Simulation summary

DD-RSH-CAM gives a Zn(Si) center in zinc blende silicon carbide a distance from the Zn atom to its nearest neighbour, C (charge +1) of 2.07 Å, a displacement of the Zn atom from the lattice site (charge +1) of 0.01 Å, a distance from the Zn atom to its nearest neighbour, C (charge 0) of 1.99 Å, a displacement of the Zn atom from the lattice site (charge 0) of 0.06 Å, a distance from the Zn atom to its nearest neighbour, C (charge -1) of 2.02 Å and a displacement of the Zn atom from the lattice site (charge -1) of 0.09 Å.